cubic Cu$_{4}$OSe (P$\bar{4}$3m) / DFT (PBEsol) / volume per atom: 16.9 A^3/atom
A15 Nb$_{3}$Pt (Pm$\bar{3}$n), $\mathrm{Pt_{Nb}}$ (q = 0) center, supercell of 32 atoms, under platinum-rich conditions / PET-OMat-S (machine-learned potential) / formation enthalpy: -0.77 eV
orthorhombic CdZn$_{4}$SSe$_{4}$ (Imm2), (1 0 0) slab, 4.1 Å thick / PET-OMAD-S+D3(BJ) (machine-learned potential) / γ$_{surf}$: 0.57 J m-2
TaMoC2 (P-6m2) / DFT (PBEsol) / enthalpy of formation: -0.24 eV atom⁻¹
monoclinic ScInAlGaN$_{4}$ (P2/m) / DFT (PBE) / theoretical band gap E$_{g}$: 0.93 eV
As$_{2}$Se$_{3}$, $\mathrm{Se_{As}}$ (q = 0) center (6-fold site) in a sheet, cell size N$_{atoms}$ = 30 / DFT (PBE) / work function φ: 4.32 eV
orthorhombic PtGe, (1 0 0) slab, 5.7 Å thick / DFT (PBE) (remark: doubtful: it includes the strain energy of another functional's geometry) / γ$_{surf}$: 1.23 J m-2
monoclinic SnPbSi$_{2}$CGe$_{3}$ (Pm) / DFT (PBEsol) / mean density of states in a window of roughly ±0.4 eV centred on E$_{F}$: 0.176 states/eV per atom / energy of mixing ΔE$_{mix}$ (reference states: SnSi$_{3}$CGe$_{3}$ and SnPb$_{3}$CGe$_{3}$, both in space group Amm2): 31.33 meV/atom
triclinic MnBi$_{2}$Se$_{2}$Te$_{2}$ (P1), $\mathrm{Mn_{Bi}}$ (q = 0) center (site 2 of 2), relative to the pure elements, supercell of 28 atoms / PET-OMat-S (machine-learned potential) (remark: doubtful: it includes the strain energy of another functional's geometry) / formation enthalpy: 0.18 eV
Hf2SiGeTe8 (Cm) / rev-vdW-DF2 (remark: doubtful: the gap is so narrow that the bands may be inverted) / m$_{h}$* (harmonic average over directions): 0.413 m0
LaLuO3 (Pnma), Cl substituting for O (4-fold site), 4.17% Cl / DFT (PBEsol) (remark: doubtful: the moment doesn't fit the electron count, so bands are partly filled on this k-mesh) / total spin magnetic moment of the cell: 0.535 Bohr magnetons / max. atomic spin moment m$_{s}$: 0.057 Bohr magnetons
tetragonal HfNi$_{2}$Si$_{2}$ (I4/mmm), (1 0 0) slab, 7.4 Å thick / PET-OMAD-S (machine-learned potential) / γ$_{surf}$: 2.26 J m-2
GaAs, $\mathrm{V_{Ga}}$ (q = 0) center, supercell of 32 atoms, under arsenic-rich conditions / DFT (PBEsol) / formation enthalpy: 2.75 eV
Sb8Se5S7 (Pm) / PET-MAD-S 1.6+D3(BJ) (machine-learned potential) / enthalpy of formation: -0.34 eV atom⁻¹
FeTi2S2Se2 (C2/m) / DFT (PBEsol) / cell parameter a: 12.40 Å / b: 3.363 Å / lattice constant c: 5.813 Å / ρ: 5.687 g cm⁻³ / nearest-neighbor distance averaged over all atoms: 2.346 Å / β (conventional cell): 115.9 degrees
Tl2O (R-3m), sheet, 2 layers / r2SCAN+D3(BJ) / nearest-neighbor distance averaged over all atoms: 2.533 Å / thickness d from the bottommost to the topmost atom: 9.532 Å / average interlayer spacing: 6.488 Å
full-Heusler Co2ZrGa (Fm-3m), (110) surface, 8.5 Å film / DFT (PBEsol) / mean density of states in a window of roughly ±0.2 eV centred on E$_{F}$: 0.732 states/eV per atom / max. atomic spin moment m$_{s}$: 0.000 Bohr magnetons
GeBiSbTe4 (R3m), sheet, 2 layers / HSEsol / theoretical min. direct gap: 0.749 eV; vs measured: bulk GeBiSbTe4 (trigonal, R-3m): band gap 0.2 eV
rhombohedral In$_{3}$Ga$_{2}$As$_{3}$Sb$_{2}$ (R3m), (11$\bar{2}$0) slab, 4.4 Å thick / SCAN / valence band maximum below the vacuum level: 5.20 eV
hexagonal HfS$_{2}$ (P6$_{3}$/mmc), two-dimensional crystal, 1-layer / DFT (PBEsol) / theoretical min. direct gap: 1.250 eV
trigonal RbTlSnF$_{6}$ (P3m1), (11$\bar{2}$0) slab, 12.4 Å thick / HSE06 hybrid DFT / conduction band minimum below the vacuum level: 2.42 eV
rhombohedral Hf$_{3}$Ti$_{3}$N$_{4}$ (R32), $\mathrm{N_{i}}$ (q = 0) center, relative to the pure elements, supercell of 40 atoms / DFT (PBEsol) / formation enthalpy: -3.16 eV
Sn3Ge3N8 (Pm), neutral Sn vacancy (site 1 of 3), 28-atom cell / DFT (PBEsol) / mean outward NN displacement Δr around the defect: 0.053 Å / maximum host-atom displacement: 0.361 Å
tetragonal LaRhGe$_{3}$ (I4mm), (1 0 0) slab, 4.5 Å thick / DFT (PBE) / γ$_{surf}$: 0.96 J m-2